## TlInSeCl6 (I-4), -2.4% uniaxial strain along [001]
HSE06 results
theoretical band gap: 2.8 eV

## NbRuSi (P-6m2, No. 187), on the lattice of NbRuGe
r2SCAN results
theoretical band gap: 0.0 eV
experiment: unstrained NbRuSi (TiFeSi type, oI36, Ima2): band gap 0 eV (a metal, no gap)